First-principles data

TlAuI₂ (C2/m); WC; orientationally averaged effective hole mass (harmonic average): 0.616 m₀
MgZn₂Ga₂O₆ (R3m); r²SCAN; orientationally averaged effective hole mass (harmonic average): 1.417 m₀
K₂H₂Te (C2/c); r²SCAN (remark: doubtful); orientationally averaged effective hole mass (harmonic average): 4.233 m₀
In2Ga2Se2STe (Cm); HSE06+D3(BJ); orientationally averaged effective hole mass (harmonic average): 0.280 m₀; Voigt–Reuss–Hill shear modulus: 20.08 GPa; Young's modulus (Voigt–Reuss–Hill average): 50.42 GPa; maximum zone-centre phonon frequency ω_max of the modelled cell: 311.4 cm⁻¹; mixing energy relative to In₂Ga₂Se₃Te and In₂Ga₂S₃Te in the Cm structure: 9.904 meV/atom; isotropic Poisson ratio (VRH): 0.256